O vacancy plus added NH near the interface between amorphous SiO2 and the amorphous InGaZnO4 beneath it, 1.3 Å into the amorphous InGaZnO4 from interface 1 | DFT (r2SCAN) (remark: one site in one model; shallow levels aren't counted; the passivant doesn't stay bonded at the defect; includes a wider rearrangement of the stack) | stable charge state at the a-InGaZnO4 VBM: 3 e | stable defect charge for the Fermi level at the bottom of the conduction band of amorphous InGaZnO4: 0.00 e
an O vacancy with added H near the interface of amorphous Al2O3 on amorphous InGaZnO4, 1.6 Å into the amorphous InGaZnO4 from interface 2 | HISS (remark: one site in one model; shallow levels aren't counted; the passivant doesn't stay bonded at the defect; includes a wider rearrangement of the stack; its depth differs with its charge) | stable charge state at the a-InGaZnO4 VBM: 3 e | stable defect charge for the Fermi level at the bottom of the conduction band of amorphous InGaZnO4: 1 e